Computed values

* La2Pt2SbP [P3m1], neutral Sb-on-P antisite, 24-atom cell, from the pure elements: PET-OMAD-S (machine-learned potential) formation energy 0.37 eV
* Zn6S2SeTe3 [Cm], neutral O interstitial, 36-atom cell, from the pure elements: PBEsol formation energy -0.48 eV
* La8Bi4SbTe3 [R-3m], neutral La vacancy (next to 3 Bi and 3 Te), 32-atom cell, from the pure elements: r2SCAN (remark: doubtful) formation energy 2.74 eV
* N$_{2}$Y$_{3}$ [R$\bar{3}$m, #166], neutral yttrium vacancy (V$_{Y}$) (3-fold site), 35-atom cell, N-rich: r2SCAN formation energy -0.06 eV
* Mo$_{2}$S$_{5}$Te$_{3}$Ti$_{2}$ [P3m1, #156], neutral tellurium vacancy (V$_{Te}$) (site 3 of 3), 36-atom cell, from the pure elements: r2SCAN+rVV10 formation energy 2.46 eV
* AgCl$_{2}$K$_{5}$O$_{2}$ [Cmmm, #65], neutral potassium vacancy (V$_{K}$) (14-fold site), 30-atom cell, from the pure elements: r2SCAN+D4 (remark: doubtful: it includes the strain energy of another functional's geometry) formation energy 2.27 eV
* Ti6IrGe2 [P-62m], neutral Ti vacancy (14-fold site), 27-atom cell, from the pure elements: r2SCAN+SOC formation energy 2.48 eV
* Sn2Ge2S3Se5 [P3m1], neutral S-on-Sn antisite (next to 3 S and 3 Se), 36-atom cell, from the pure elements: LDA formation energy 1.64 eV
* Ag$_{3}$NaS$_{2}$ [Fd$\bar{3}$m, #227], neutral silver vacancy (V$_{Ag}$), 24-atom cell, from the pure elements: r2SCAN+D3(BJ) (remark: doubtful: it includes the strain energy of another functional's geometry) formation energy 0.98 eV
* As$_{2}$AuGe [I$\bar{4}$2d, #122], neutral germanium vacancy (V$_{Ge}$), 32-atom cell, from the pure elements: PET-OMat-S (machine-learned potential) formation energy 1.96 eV
* In$_{4}$NP$_{3}$ [Amm2, #38], neutral phosphorus vacancy (V$_{P}$) (site 2 of 2), 32-atom cell, from the pure elements: r2SCAN formation energy 1.65 eV
* CSi$_{5}$ [Cmc2$_{1}$, #36], neutral silicon vacancy (V$_{Si}$) (site 5 of 5), 60-atom cell, C-rich: r2SCAN formation energy 1.43 eV
* Cd$_{2}$MgO$_{4}$Zn [Cm, #8], neutral cadmium vacancy (V$_{Cd}$) (site 4 of 4), 32-atom cell, from the pure elements: PET-OMat-S (machine-learned potential) formation energy 4.68 eV
* Hf$_{3}$S$_{4}$Se$_{4}$Ti [P$\bar{3}$m1, #164], neutral oxygen interstitial defect (O$_{i}$), 36-atom cell, from the pure elements: r2SCAN+D3(BJ) (remark: doubtful) formation energy -1.50 eV
* Zn3Ga2Ge3N8 [P-4], neutral Ga vacancy (site 2 of 2), 32-atom cell, from the pure elements: LDA (remark: doubtful: it includes the strain energy of another functional's geometry) formation energy 7.19 eV
* AsGa$_{3}$P$_{2}$ [Pmn2$_{1}$, #31], neutral gallium vacancy (V$_{Ga}$) (next to 1 As and 3 P), 24-atom cell, from the pure elements: r2SCAN formation energy 4.43 eV
* CdHgZn6Se8 [P-42m], neutral Se vacancy (next to 1 Cd and 3 Zn), 32-atom cell, from the pure elements: PBEsol formation energy 2.96 eV
* Pd7Ag [Fm-3m], neutral Ag vacancy, 32-atom cell, Ag-rich: SCAN (remark: doubtful: it includes the strain energy of another functional's geometry) formation energy 1.34 eV
* Al$_{2}$As$_{5}$Ga$_{4}$P [R3, #146], neutral gallium antisite on the phosphorus site (Ga$_{P}$), 48-atom cell, from the pure elements: TM (remark: doubtful: it includes the strain energy of another functional's geometry) formation energy 2.43 eV
* Au$_{6}$SnZn$_{8}$ [R$\bar{3}$, #148], neutral tin self-interstitial (Sn$_{i}$), 30-atom cell, from the pure elements: PBEsol formation energy 0.02 eV
* Ta$_{4}$Te$_{10}$W [Cm, #8], neutral tantalum vacancy (V$_{Ta}$) (site 4 of 4), 45-atom cell, from the pure elements: rVV10 formation energy 2.15 eV
* Cu$_{5}$Zr [P6/mmm, #191], neutral copper vacancy (V$_{Cu}$) (12-fold site), 36-atom cell, Cu-rich: PBEsol formation energy 1.19 eV
* BiCu$_{7}$O$_{12}$ [Im$\bar{3}$, #204], neutral carbon interstitial defect (C$_{i}$), 40-atom cell, from the pure elements: HSE06 (remark: doubtful: it includes the strain energy of another functional's geometry) formation energy -3.07 eV
* Al$_{2}$RhZr$_{6}$ [P$\bar{6}$2m, #189], neutral aluminum vacancy (V$_{Al}$), 27-atom cell, from the pure elements: r2SCAN (remark: doubtful) formation energy 2.94 eV